DFT results

crystal; space group; theory; spin splitting of the valence band [meV]; k-linear spin-splitting coefficient of the valence band [eV Å]; conduction-band spin splitting [meV]; conduction-band spin-splitting coefficient α [eV Å]
C12H44Cl6N6O4; P-1, No. 2; r2SCAN + spin-orbit coupling; 0.00; 0.00; 0.00; 0.00
LiNbO3 (lithium metaniobate); Pnma, No. 62; r2SCAN + spin-orbit coupling; 0.00; 0.00; 0.00; 0.00